Simulation summary

The (100) surface plane of TiSnO₄ (space group I4̄m2) (7.6 Å thick film) was studied in DFT-LDA, where its surface energy σ equals 0.92 J m⁻².